## Mg3SnSSe3 [Cm]
OFR2 results
onset of strong absorption (10 per μm): 2.225 eV
reflectance at 589 nm: 36.16 %
refractive index at 589 nm: 4.008
extinction coefficient at 589 nm: 0.174
refractive index at 193 nm: 1.964
extinction coefficient at 193 nm: 1.808

## barium hexafluorostannate(001) surface [Fm-3m, #225], film 9.1 angstroms in thickness
r2SCAN results
ionization potential: 9.36 eV

## Co₂MoTi₃ [P4/mmm, #123]
PBEsol results
bulk modulus: 189 GPa

## Ge₃Y₅ [P6₃/mcm, #193], lithium atom occupying a germanium lattice site (Li(Ge)), Li doping level: 16.7%
HSE06 results
density of states within about 0.4 eV of the Fermi level: 0.575 states/eV per atom

## AgBi₃Br₂O₄(110) surface [Amm2, #38], film 3.9 angstroms in thickness
PBEsol results
surface energy: 0.45 J/m²

## Ca2Ag [I4/mcm], neutral Ca vacancy, 24-atom cell, Ag-rich
r2SCAN results
formation energy: 1.09 eV

## MoRu4Co3 [Cmm2], neutral Ru-on-Co antisite (site 2 of 2), 32-atom cell
r2SCAN results
density of states within about 0.4 eV of the Fermi level: 0.946 states/eV per atom
spin polarisation near the Fermi level: -7.86 %
net spin moment of the cell: 13.96 μB
largest spin moment on one atom: 1.519 μB

## CN₂Nb₂Ta [P-6m2, #187], tungsten atom occupying a niobium lattice site (W(Nb)) (next to 3 C and 3 N), 1-in-16 replacement
HSE06 results
remark: doubtful: it includes the strain energy of another functional's geometry
substitution energy: 1.50 eV